DFT results

[DFT-r2SCAN] RbGaCr2O8 [C2/m]: Ga quadrupolar coupling constant CQ (absolute value) = 4.11 MHz, Ga NQR frequency ν_NQR (highest line) = 2.10 MHz, Vzz at the Cr nucleus = 0.88 ×10²¹ V/m², Cr quadrupolar asymmetry parameter ηQ = 0.40, Cr quadrupolar coupling constant CQ (absolute value) = 3.20 MHz, Cr NQR frequency ν_NQR (highest line) = 1.64 MHz
[DFT-r2SCAN] tetragonal Mn₅Ga₂Al [No. 139]: Al quadrupolar coupling constant CQ (absolute value) = 2.73 MHz, Al NQR frequency ν_NQR (highest line) = 0.818 MHz
[DFT-r2SCAN] tetragonal PrNi₂Ge₂ [No. 139]: Ge quadrupolar coupling constant CQ (absolute value) = 44.0 MHz, Ge NQR frequency ν_NQR (highest line) = 7.33 MHz
[DFT-r2SCAN] hexagonal MgPdGa [No. 187]: Pd quadrupolar coupling constant CQ (absolute value) = 25.4 MHz, Pd NQR frequency ν_NQR (highest line) = 7.63 MHz, Vzz at the Ga nucleus = 13.0 ×10²¹ V/m², Ga quadrupolar asymmetry parameter ηQ = 0.00, Ga quadrupolar coupling constant CQ (absolute value) = 53.7 MHz, Ga NQR frequency ν_NQR (highest line) = 26.9 MHz
[DFT-r2SCAN] tetragonal ZrMnCuSi₂ [No. 119]: Mn quadrupolar coupling constant CQ (absolute value) = 33.0 MHz, Mn NQR frequency ν_NQR (highest line) = 9.50 MHz, Vzz at the Cu nucleus = 0.66 ×10²¹ V/m², Cu quadrupolar asymmetry parameter ηQ = 0.75, Cu quadrupolar coupling constant CQ (absolute value) = 3.52 MHz, Cu NQR frequency ν_NQR (highest line) = 1.92 MHz
[DFT-r2SCAN] Rb2LiLa(BO3)2 [P21/c]: La quadrupolar coupling constant CQ (absolute value) = 71.8 MHz, La NQR frequency ν_NQR (highest line) = 15.1 MHz
[r2SCAN+rVV10] tetragonal HgInBr [No. 129]: Br quadrupolar coupling constant CQ (absolute value) = 16.1 MHz, Br NQR frequency ν_NQR (highest line) = 8.05 MHz
[r2SCAN+rVV10] triclinic C₁₄H₁₆CuF₆N₈O₆S₂ [No. 2]: S quadrupolar coupling constant CQ (absolute value) = 3.57 MHz, S NQR frequency ν_NQR (highest line) = 1.81 MHz
[DFT-r2SCAN] monoclinic RbVO(P₂O₇) [No. 14]: V quadrupolar coupling constant CQ (absolute value) = 4.26 MHz, V NQR frequency ν_NQR (highest line) = 0.891 MHz
[DFT-r2SCAN] Ba3ZnTiWO9 [P63mc]: Ti quadrupolar coupling constant CQ (absolute value) = 13.1 MHz, Ti NQR frequency ν_NQR (highest line) = 2.81 MHz, Vzz at the W nucleus = -0.04 ×10²¹ V/m², W quadrupolar asymmetry parameter ηQ = 0.00
[DFT-r2SCAN] ScTiAg4 [P4/mmm]: Ti quadrupolar coupling constant CQ (absolute value) = 12.7 MHz, Ti NQR frequency ν_NQR (highest line) = 2.72 MHz
[r2SCAN+rVV10] tetragonal Cu₂InAlTe₄ [No. 121]: In quadrupolar coupling constant CQ (absolute value) = 19.4 MHz, In NQR frequency ν_NQR (highest line) = 3.24 MHz, Vzz at the Al nucleus = -0.37 ×10²¹ V/m², Al quadrupolar asymmetry parameter ηQ = 0.00, Al quadrupolar coupling constant CQ (absolute value) = 1.30 MHz, Al NQR frequency ν_NQR (highest line) = 0.389 MHz
[DFT-r2SCAN] hexagonal ThIrGa [No. 189]: Ga quadrupolar coupling constant CQ (absolute value) = 28.7 MHz, Ga NQR frequency ν_NQR (highest line) = 14.9 MHz
[DFT-r2SCAN] hexagonal Na₃Ca₃InP₄ [No. 186]: Ca quadrupolar coupling constant CQ (absolute value) = 0.753 MHz, Ca NQR frequency ν_NQR (highest line) = 0.155 MHz, Vzz at the In nucleus = 3.84 ×10²¹ V/m², In quadrupolar asymmetry parameter ηQ = 0.00, In quadrupolar coupling constant CQ (absolute value) = 71.7 MHz, In NQR frequency ν_NQR (highest line) = 11.9 MHz
[DFT-r2SCAN] monoclinic Sr₂(CN₂)Br₂ [No. 12]: Br quadrupolar coupling constant CQ (absolute value) = 14.0 MHz, Br NQR frequency ν_NQR (highest line) = 7.48 MHz
[DFT-r2SCAN] orthorhombic Hf₂TiCu₄Si₄ [No. 71]: Ti quadrupolar coupling constant CQ (absolute value) = 9.34 MHz, Ti NQR frequency ν_NQR (highest line) = 1.80 MHz, Vzz at the Cu nucleus = -2.34 ×10²¹ V/m², Cu quadrupolar asymmetry parameter ηQ = 0.37, Cu quadrupolar coupling constant CQ (absolute value) = 12.5 MHz, Cu NQR frequency ν_NQR (highest line) = 6.36 MHz
[DFT-r2SCAN] tetragonal MgZr₃Tc₂ [No. 123]: Tc quadrupolar coupling constant CQ (absolute value) = 7.75 MHz, Tc NQR frequency ν_NQR (highest line) = 1.29 MHz
[r2SCAN+rVV10] trigonal Rb₃As₂Br₆Cl₃ [No. 164]: Br quadrupolar coupling constant CQ (absolute value) = 302 MHz, Br NQR frequency ν_NQR (highest line) = 151 MHz, Vzz at the Cl nucleus = 13.9 ×10²¹ V/m², Cl quadrupolar asymmetry parameter ηQ = 0.01, Cl quadrupolar coupling constant CQ (absolute value) = 27.5 MHz, Cl NQR frequency ν_NQR (highest line) = 13.8 MHz
[r2SCAN+rVV10] monoclinic Hg(NO₃)(OH) [No. 14]: H quadrupolar coupling constant CQ (absolute value) = 0.214 MHz, H NQR frequency ν_NQR (highest line) = 0.165 MHz
[DFT-r2SCAN] rhombohedral SrAu₂Ga [No. 166]: Ga quadrupolar coupling constant CQ (absolute value) = 33.1 MHz, Ga NQR frequency ν_NQR (highest line) = 16.5 MHz
[DFT-r2SCAN] BaPdZnIn [R3m]: Pd quadrupolar coupling constant CQ (absolute value) = 160 MHz, Pd NQR frequency ν_NQR (highest line) = 47.9 MHz, Vzz at the Zn nucleus = 10.0 ×10²¹ V/m², Zn quadrupolar asymmetry parameter ηQ = 0.00, Zn quadrupolar coupling constant CQ (absolute value) = 29.6 MHz, Zn NQR frequency ν_NQR (highest line) = 8.88 MHz
[r2SCAN+rVV10] monoclinic CsKNa₂I₄ [No. 10]: K quadrupolar coupling constant CQ (absolute value) = 1.26 MHz, K NQR frequency ν_NQR (highest line) = 0.640 MHz
[DFT-r2SCAN] orthorhombic MgPtGe₂ [No. 63]: Ge quadrupolar coupling constant CQ (absolute value) = 23.7 MHz, Ge NQR frequency ν_NQR (highest line) = 3.94 MHz
[r2SCAN+rVV10] CaCoSi [P4/nmm]: Co quadrupolar coupling constant CQ (absolute value) = 32.4 MHz, Co NQR frequency ν_NQR (highest line) = 6.95 MHz, Vzz at the Si nucleus = 1.90 ×10²¹ V/m², Si quadrupolar asymmetry parameter ηQ = 0.00